r²SCAN gives ZnAg4Sr5 (space group P4/mmm) a plasma frequency of 4.73 eV, a rms Fermi velocity of 5.69 ×10⁵ m/s, a resistivity times mean free path of 14.2 ×10⁻¹⁶ Ω m², a lowest plasma frequency of 4.59 eV, a highest plasma frequency of 4.79 eV and a resistivity times mean free path along best axis of 13.0 ×10⁻¹⁶ Ω m².
r²SCAN predicts that HgYbK2F6 (space group C2) has a plasma frequency of 0.24 eV, a rms Fermi velocity of 0.71 ×10⁵ m/s, a resistivity times mean free path of 741 ×10⁻¹⁶ Ω m², a lowest plasma frequency of 0.17 eV, a highest plasma frequency of 0.30 eV and a resistivity times mean free path along best axis of 492 ×10⁻¹⁶ Ω m².
r2SCAN+rVV10 gives ZnBa2SbSe5 (space group Cmc2_1) a plasma frequency of 1.46 eV, a rms Fermi velocity of 2.52 ×10⁵ m/s, a resistivity times mean free path of 63.1 ×10⁻¹⁶ Ω m², a lowest plasma frequency of 1.12 eV, a highest plasma frequency of 1.68 eV and a resistivity times mean free path along best axis of 52.8 ×10⁻¹⁶ Ω m².
r2SCAN+U gives Cr5Sr5O14 (space group R-3m) a plasma frequency of 0.64 eV, a rms Fermi velocity of 0.67 ×10⁵ m/s, a resistivity times mean free path of 89.3 ×10⁻¹⁶ Ω m², a lowest plasma frequency of 0.44 eV, a highest plasma frequency of 0.72 eV and a resistivity times mean free path along best axis of 72.9 ×10⁻¹⁶ Ω m².
r²SCAN predicts that Ti5Al2Sn (space group I4/mcm) has a plasma frequency of 1.84 eV, a rms Fermi velocity of 1.73 ×10⁵ m/s, a resistivity times mean free path of 27.8 ×10⁻¹⁶ Ω m², a lowest plasma frequency of 1.80 eV, a highest plasma frequency of 1.91 eV and a resistivity times mean free path along best axis of 25.9 ×10⁻¹⁶ Ω m².
r²SCAN gives RhLaSi2 (space group R-3m) a plasma frequency of 3.78 eV, a rms Fermi velocity of 5.13 ×10⁵ m/s, a resistivity times mean free path of 19.2 ×10⁻¹⁶ Ω m², a lowest plasma frequency of 2.79 eV, a highest plasma frequency of 4.18 eV and a resistivity times mean free path along best axis of 16.2 ×10⁻¹⁶ Ω m².
r²SCAN gives RuBa3O7 (space group P4/mbm) a plasma frequency of 0.36 eV, a rms Fermi velocity of 0.90 ×10⁵ m/s, a resistivity times mean free path of 378 ×10⁻¹⁶ Ω m², a lowest plasma frequency of 0.35 eV, a highest plasma frequency of 0.37 eV and a resistivity times mean free path along best axis of 372 ×10⁻¹⁶ Ω m².
r²SCAN gives InZnYCa (space group P4mm) a plasma frequency of 4.35 eV, a rms Fermi velocity of 6.59 ×10⁵ m/s, a resistivity times mean free path of 18.0 ×10⁻¹⁶ Ω m², a lowest plasma frequency of 3.65 eV, a highest plasma frequency of 4.66 eV and a resistivity times mean free path along best axis of 15.8 ×10⁻¹⁶ Ω m².
r²SCAN predicts that SnGeP2 (space group Ima2) has a plasma frequency of 6.94 eV, a rms Fermi velocity of 12.6 ×10⁵ m/s, a resistivity times mean free path of 13.5 ×10⁻¹⁶ Ω m², a lowest plasma frequency of 2.62 eV, a highest plasma frequency of 8.37 eV and a resistivity times mean free path along best axis of 9.28 ×10⁻¹⁶ Ω m².
r2SCAN+rVV10 gives Ca2P (space group Fm-3m) a plasma frequency of 3.43 eV, a rms Fermi velocity of 5.64 ×10⁵ m/s and a resistivity times mean free path of 23.6 ×10⁻¹⁶ Ω m².
r²SCAN gives VHf2Si2 (space group P4/mbm) a plasma frequency of 1.89 eV, a rms Fermi velocity of 2.29 ×10⁵ m/s, a resistivity times mean free path of 35.6 ×10⁻¹⁶ Ω m², a lowest plasma frequency of 1.84 eV, a highest plasma frequency of 1.91 eV and a resistivity times mean free path along best axis of 34.2 ×10⁻¹⁶ Ω m².
r²SCAN predicts that Al2Pt3Y (space group P6_3/mmc) has a plasma frequency of 4.95 eV, a rms Fermi velocity of 7.62 ×10⁵ m/s, a resistivity times mean free path of 16.0 ×10⁻¹⁶ Ω m², a lowest plasma frequency of 4.33 eV, a highest plasma frequency of 5.22 eV and a resistivity times mean free path along best axis of 14.7 ×10⁻¹⁶ Ω m².
r²SCAN gives Al3Co (space group P6_3/mmc) a plasma frequency of 3.70 eV, a rms Fermi velocity of 6.51 ×10⁵ m/s, a resistivity times mean free path of 24.5 ×10⁻¹⁶ Ω m², a lowest plasma frequency of 3.51 eV, a highest plasma frequency of 3.79 eV and a resistivity times mean free path along best axis of 24.5 ×10⁻¹⁶ Ω m².
r²SCAN gives CuPt2Cr (space group I4/mmm) a plasma frequency of 2.79 eV, a rms Fermi velocity of 3.43 ×10⁵ m/s, a resistivity times mean free path of 25.5 ×10⁻¹⁶ Ω m², a lowest plasma frequency of 1.94 eV, a highest plasma frequency of 3.13 eV and a resistivity times mean free path along best axis of 21.1 ×10⁻¹⁶ Ω m².
r²SCAN predicts that Pt4Pd3Hf (space group Immm) has a plasma frequency of 4.44 eV, a rms Fermi velocity of 4.45 ×10⁵ m/s, a resistivity times mean free path of 13.2 ×10⁻¹⁶ Ω m², a lowest plasma frequency of 3.14 eV, a highest plasma frequency of 5.05 eV and a resistivity times mean free path along best axis of 10.2 ×10⁻¹⁶ Ω m².
r²SCAN gives Cu12GeSi3 (space group P4/mmm) a plasma frequency of 7.66 eV, a rms Fermi velocity of 9.76 ×10⁵ m/s, a resistivity times mean free path of 8.51 ×10⁻¹⁶ Ω m², a lowest plasma frequency of 7.61 eV, a highest plasma frequency of 7.68 eV and a resistivity times mean free path along best axis of 8.32 ×10⁻¹⁶ Ω m².
r²SCAN predicts that ZnZr2As (space group Amm2) has a plasma frequency of 3.69 eV, a rms Fermi velocity of 4.16 ×10⁵ m/s, a resistivity times mean free path of 16.0 ×10⁻¹⁶ Ω m², a lowest plasma frequency of 3.14 eV, a highest plasma frequency of 4.47 eV and a resistivity times mean free path along best axis of 11.1 ×10⁻¹⁶ Ω m².
r²SCAN gives Zr4SiC2P (space group P-6m2) a plasma frequency of 3.18 eV, a rms Fermi velocity of 4.14 ×10⁵ m/s, a resistivity times mean free path of 21.4 ×10⁻¹⁶ Ω m², a lowest plasma frequency of 1.77 eV, a highest plasma frequency of 3.69 eV and a resistivity times mean free path along best axis of 16.4 ×10⁻¹⁶ Ω m².
r2SCAN+rVV10 predicts that La4GeBiS2 (space group P2/m) has a plasma frequency of 3.05 eV, a rms Fermi velocity of 5.82 ×10⁵ m/s, a resistivity times mean free path of 31.0 ×10⁻¹⁶ Ω m², a lowest plasma frequency of 2.90 eV, a highest plasma frequency of 3.15 eV and a resistivity times mean free path along best axis of 29.3 ×10⁻¹⁶ Ω m².
r²SCAN predicts that Rh2NiB (space group Pnma) has a plasma frequency of 3.42 eV, a rms Fermi velocity of 2.89 ×10⁵ m/s, a resistivity times mean free path of 15.1 ×10⁻¹⁶ Ω m², a lowest plasma frequency of 3.36 eV, a highest plasma frequency of 3.52 eV and a resistivity times mean free path along best axis of 12.8 ×10⁻¹⁶ Ω m².
r²SCAN predicts that CeRuSi3 (space group I4mm) has a plasma frequency of 2.17 eV, a rms Fermi velocity of 1.99 ×10⁵ m/s, a resistivity times mean free path of 25.5 ×10⁻¹⁶ Ω m², a lowest plasma frequency of 2.07 eV, a highest plasma frequency of 2.36 eV and a resistivity times mean free path along best axis of 24.8 ×10⁻¹⁶ Ω m².
r²SCAN predicts that Pd2YCa (space group Fm-3m) has a plasma frequency of 5.80 eV, a rms Fermi velocity of 7.47 ×10⁵ m/s and a resistivity times mean free path of 11.3 ×10⁻¹⁶ Ω m².
r²SCAN predicts that Ru2YAs2 (space group I4/mmm) has a plasma frequency of 4.06 eV, a rms Fermi velocity of 4.99 ×10⁵ m/s, a resistivity times mean free path of 17.4 ×10⁻¹⁶ Ω m², a lowest plasma frequency of 3.27 eV, a highest plasma frequency of 5.29 eV and a resistivity times mean free path along best axis of 11.2 ×10⁻¹⁶ Ω m².
r²SCAN predicts that In3Y9C2 (space group P-3m1) has a plasma frequency of 1.97 eV, a rms Fermi velocity of 2.77 ×10⁵ m/s, a resistivity times mean free path of 37.4 ×10⁻¹⁶ Ω m², a lowest plasma frequency of 1.48 eV, a highest plasma frequency of 2.17 eV and a resistivity times mean free path along best axis of 30.0 ×10⁻¹⁶ Ω m².